DFT results

Crystal, Symmetry, Case, Theory, Remark, Result
Ge2CO2, I-4m2, "sheet, 1 layer", PBE+D3(BJ), -, ionization energy 7.55 eV
ordered Hf₀.₂₅Zr₀.₅Ti₀.₂₅N, P2/m, "W at the Zr position (site 2 of 2), (001) biaxial strain ε = +1.2% ({0001} in hexagonal indices), 12.5% W substitution", DFT-PBEsol, -, lattice parameter a 5.407 Å; b lattice parameter 3.195 Å; cell length c 5.515 Å; average bond length at the dopant site (6 nearest neighbors) 2.268 Å; change in cell volume per atom -0.546 %
SrSiN2, P21/c, -, DFT-PBE, doubtful: it includes the strain energy of another functional's geometry, E_f -1.18 eV/atom
Al₂GaP₃(11-20) surface, P3m1, d_slab = 7.7 Å, HSE06@PBE, -, calculated E_gap 2.04 eV